Compound & Method & Remark & Result \\
\hline
non-crystalline Al2O3-B2O3-SiO2-Y2O3 (30.3 mol% Al2O3, 27 mol% B2O3 and 6.6 mol% Y2O3, balance SiO2) & r²SCAN with HSE06's shift & a learned potential made the glass & calculated Tauc gap 6.77 eV; refractive index at 633 nm 1.579 \\
non-crystalline Ge31S17Si9Te43 & r²SCAN with HSE06's shift & a learned potential made the glass; this method failed a lab check: Tauc gap, between like materials & calculated Tauc gap 0.657 eV \\
non-crystalline Bi2O3-TiO2-PbO (33.3 mol% Bi2O3 and 26.7 mol% PbO, balance TiO2) & r²SCAN with HSE06's shift & a learned potential made the glass & calculated Tauc gap 3.42 eV; refractive index at 633 nm 2.379 \\
non-crystalline Hf0.53Y0.47OxNy (N/(N+O) = 0.1) & r²SCAN with HSE06's shift & a learned potential made the glass & calculated Tauc gap 4.31 eV; refractive index at 633 nm 2.103 \\
non-crystalline Hf0.61La0.39OxNy (N/(N+O) = 0.39) & r²SCAN with HSE06's shift & a learned potential made the glass & calculated Tauc gap 3.47 eV; refractive index at 633 nm 2.340 \\
non-crystalline La2O3/Nb2O5-doped TiO2 (17.3 mol% La2O3 and 6.2 mol% Nb2O5) & r²SCAN with HSE06's shift & a learned potential made the glass & calculated Tauc gap 4.33 eV; refractive index at 633 nm 2.218 \\
amorphous Sb22As19Ge16Te43 & r²SCAN with HSE06's shift & a learned potential made the glass; this method failed a lab check: Tauc gap, between like materials & calculated Tauc gap 0.534 eV \\
non-crystalline Bi2O3-PbO (48.1 mol% Bi2O3, balance PbO) & r²SCAN with HSE06's shift & a learned potential made the glass & calculated Tauc gap 2.79 eV; refractive index at 633 nm 2.373 \\
non-crystalline Si0.74Sr0.26OxNy (N/(N+O) = 0.73) & r²SCAN with HSE06's shift & a learned potential made the glass & calculated Tauc gap 4.47 eV; refractive index at 633 nm 1.907 \\
non-crystalline In0.87W0.13O1.695 & r²SCAN with HSE06's shift & a learned potential made the glass & calculated Tauc gap 2.92 eV; refractive index at 633 nm 2.129 \\
non-crystalline Ge41S21Sb13Te25 & r²SCAN with HSE06's shift & a learned potential made the glass; this method failed a lab check: Tauc gap, between like materials & calculated Tauc gap 0.464 eV \\
non-crystalline Hf0.63Zr0.3Ti0.07O2 & r²SCAN with HSE06's shift & a learned potential made the glass & calculated Tauc gap 4.77 eV; refractive index at 633 nm 2.136 \\
non-crystalline SiO2-B2O3-P2O5 (15.5 mol% B2O3 and 13.5 mol% P2O5, balance SiO2) & r²SCAN with HSE06's shift & a learned potential made the glass & calculated Tauc gap 7.33 eV; refractive index at 633 nm 1.478 \\
amorphous Si60Al40 oxynitride with 39% N & r²SCAN with HSE06's shift & a learned potential made the glass & calculated Tauc gap 5.19 eV; refractive index at 633 nm 1.766 \\
amorphous La53Al29Sr18 oxide & r²SCAN with HSE06's shift & a learned potential made the glass & calculated Tauc gap 5.22 eV; refractive index at 633 nm 1.928 \\
non-crystalline Se51Si49 & r²SCAN with HSE06's shift & a learned potential made the glass; this method failed a lab check: Tauc gap, between like materials & calculated Tauc gap 2.01 eV \\
non-crystalline Se58Si42 & r²SCAN with HSE06's shift & a learned potential made the glass; this method failed a lab check: Tauc gap, between like materials & calculated Tauc gap 2.44 eV \\
non-crystalline As16Ge15Te69 & r²SCAN with HSE06's shift & a learned potential made the glass; this method failed a lab check: Tauc gap, between like materials & calculated Tauc gap 0.732 eV \\
non-crystalline Al2O3-Y2O3-SiO2-B2O3 (29.1 mol% SiO2, 20.5 mol% Y2O3 and 4.3 mol% B2O3, balance Al2O3) & r²SCAN with HSE06's shift & a learned potential made the glass & calculated Tauc gap 6.19 eV; refractive index at 633 nm 1.715 \\
non-crystalline Nb2O5-doped TiO2 (22.7 mol% Nb2O5) & r²SCAN with HSE06's shift & a learned potential made the glass & calculated Tauc gap 4.02 eV; refractive index at 633 nm 2.361 \\
non-crystalline Ge8S36Sb56 & r²SCAN with HSE06's shift & a learned potential made the glass; this method failed a lab check: Tauc gap, between like materials & calculated Tauc gap 0.527 eV \\
non-crystalline In2O3-SnO2-WO3 (36.6 mol% SnO2 and 22.5 mol% WO3, balance In2O3) & r²SCAN with HSE06's shift & a learned potential made the glass & calculated Tauc gap 2.99 eV; refractive index at 633 nm 2.098 \\
non-crystalline Nb2O5/Ta2O5-doped TeO2 (19.9 mol% Nb2O5 and 4.3 mol% Ta2O5) & r²SCAN with HSE06's shift & a learned potential made the glass & calculated Tauc gap 3.66 eV; refractive index at 633 nm 2.190 \\
non-crystalline Y2O3-ZrO2-Ta2O5 (33.6 mol% Y2O3 and 15.7 mol% Ta2O5, balance ZrO2) & r²SCAN with HSE06's shift & a learned potential made the glass & calculated Tauc gap 5.02 eV; refractive index at 633 nm 2.105 \\